Simulation summary

| formula | case | theory | remark | result |
|---|---|---|---|---|
| amorphous InGaO_x (In/Ga = 1/5) | Ga atom (bonded to 6 O; 3.51 Å from the defect) at interstitial H (charge -1; as a hydroxyl; nearest metals Ga at 2.5 Å, Ga at 2.5 Å, Ga at 2.6 Å, Ga at 2.6 Å and Ga at 3.0 Å) | HSE06 on r²SCAN geometries | such values missed their lab check; a learned potential made the glass; metals trap two of the electrons, and in HSE06 such forms are almost never as stable as charge +1 | ⁷¹Ga quadrupolar coupling constant C_Q -29.3 MHz |
| amorphous Ga-Zn oxide (Ga:Zn = 5:1) | Ga atom (bonded to 4 O at 1.83 to 1.87 Å) (the lower in coupling of 2 such), defect-free, quenched sample 8 | HSE06 on r²SCAN geometries | such values missed their lab check; a learned potential made the glass | ⁷¹Ga quadrupolar coupling constant C_Q -9.0 MHz |
| amorphous InGaO_x (In/Ga = 1/2) | Ga atom (bonded to 5 O; 3.68 Å from the defect) at an O vacancy (charge +2; the missing O was bonded to 3 Ga; nearest metals Ga at 2.1 Å, Ga at 2.4 Å, Ga at 2.5 Å, In at 3.2 Å and Ga at 3.3 Å) | r²SCAN | such values missed their lab check; a learned potential made the glass | ⁷¹Ga quadrupolar coupling constant C_Q -18.9 MHz; ηQ 0.54 |
| amorphous InGaZnO4 | Ga atom (bonded to 5 O; 3.96 Å from the defect) at an O vacancy with one H 4.0 Å away (charge -1; as H on metal; the missing O was bonded to 1 In, 1 Ga and 1 Zn; the metals nearest to the vacant site are Ga at 1.4 Å, In at 1.7 Å, Zn at 2.2 Å, Zn at 3.3 Å and In at 3.5 Å) | HSE06 on r²SCAN geometries | such values missed their lab check; a learned potential made the glass; metals trap two of the electrons, and in HSE06 such forms are almost never as stable as charge +1 | ⁷¹Ga quadrupolar coupling constant C_Q -10.2 MHz |
| amorphous GaZnO_x (Ga/Zn = 2/1) | Ga atom (bonded to 4 O at 1.80 to 1.99 Å), defect-free, quenched sample 8 | HSE06 on r²SCAN geometries | such values missed their lab check; a learned potential made the glass | ⁷¹Ga quadrupolar coupling constant C_Q 24.7 MHz |
| amorphous InGaZnO_x (In/Ga/Zn molar ratio 1/4/1) | Ga atom (bonded to 5 O at 1.89 to 2.06 Å), defect-free, quenched sample 3 | HSE06 on r²SCAN geometries | such values missed their lab check; a learned potential made the glass; the sign means little, as η is near 1 | ⁷¹Ga quadrupolar coupling constant C_Q -13.2 MHz |
| amorphous Ga-Zn oxide (Ga:Zn = 1:2) | Ga atom (bonded to 4 O; 3.73 Å from the defect) at interstitial H (charge +1; as a hydroxyl; nearest metals Ga at 2.5 Å, Zn at 2.6 Å, Zn at 2.7 Å, Ga at 2.8 Å and Zn at 3.0 Å) | r²SCAN | such values missed their lab check; a learned potential made the glass; includes a lasting rearrangement of the glass | ⁷¹Ga quadrupolar coupling constant C_Q -9.5 MHz; ηQ 0.18 |
| amorphous Ga2O3 | Ga atom (bonded to 4 O at 1.81 to 1.85 Å), defect-free, quenched sample 7 | HSE06 on r²SCAN geometries | such values missed their lab check; a learned potential made the glass | ⁷¹Ga quadrupolar coupling constant C_Q -9.5 MHz |
| amorphous GaZnO_x (Ga/Zn = 1/1) | Ga atom (bonded to 4 O at 1.82 to 1.92 Å), defect-free, quenched sample 5 | HSE06 on r²SCAN geometries | such values missed their lab check; a learned potential made the glass | ⁷¹Ga quadrupolar coupling constant C_Q 13.3 MHz |
| amorphous InGaZnO_x (In/Ga/Zn molar ratio 3/2/1) | Ga atom (bonded to 5 O at 1.86 to 2.04 Å), defect-free, quenched sample 7 | r²SCAN | such values missed their lab check; a learned potential made the glass | ⁷¹Ga quadrupolar coupling constant C_Q 11.8 MHz; ηQ 0.86 |
| amorphous InGaZnO_x (In/Ga/Zn molar ratio 1/3/2) | Ga atom (bonded to 4 O; 2.60 Å from the defect) at interstitial H (charge -1; as H on metal; nearest metals Zn at 1.7 Å, Zn at 1.7 Å, Ga at 2.6 Å, Ga at 3.0 Å and Zn at 3.6 Å) | LAK on r²SCAN geometries | such values missed their lab check; a learned potential made the glass; usually not the lowest form at this charge | ⁷¹Ga quadrupolar coupling constant C_Q 6.9 MHz |
| amorphous InGaO_x (In/Ga = 1/1) | Ga atom (bonded to 4 O; 3.15 Å from the defect) at interstitial H (charge -1; as a hydroxyl; nearest metals In at 2.4 Å, Ga at 2.4 Å, Ga at 2.5 Å, Ga at 2.8 Å and Ga at 3.1 Å) | r²SCAN | such values missed their lab check; a learned potential made the glass; it may ionize in a larger cell; metals trap two of the electrons, and in HSE06 such forms are almost never as stable as charge +1 | ⁷¹Ga quadrupolar coupling constant C_Q 15.9 MHz; ηQ 0.87 |